{"compound": "La2Cu3Ag", "space_group": "Fmmm", "method": "r2SCAN", "bulk resistivity times mean free path along the axis where the product is largest [×10⁻¹⁶ Ω m²]": 18.3}